Simulation summary

Crystal; Symmetry; Theory; Magnetization M [μ_B/atom]
TlAcThN2; No. 107; DFT-r2SCAN; 0.00